First-principles data

At the PBEsol ΔSCF on r2SCAN+rVV10 geometries level, a surface Al atom (bonded to H and 3 O; 0.5 Å above the adsorbate-free surface's top heavy atom) beside reacted Si2H6 (split into H5Si2 (on O) and H (on Al)) on bare α-Al2O3(0001) (coverage 0.73 per nm²) (remark: its lab check passed, but had no case like this; other products may be lower) shows an EB(Al 2p3/2) − EB(substrate Al 2p3/2) of -0.12 eV.
At the HSE06 ΔSCF on r2SCAN+rVV10 geometries level, a surface Al atom (bonded to 3 N, and to S of the adsorbate; level with the adsorbate-free surface's top heavy atom; Al-N 1.85 to 1.91 Å, Al-adsorbate S 2.39 Å) beside reacted EtSH (split into C2H5S (on Al) and H (on N)) on bare, unpassivated (10-10) AlN (surface coverage 1.08 nm⁻²) (remark: its lab check passed, but had no case like this; other products may be lower) shows an EB(Al 2p3/2) − EB(substrate Al 2p3/2) of 0.96 eV.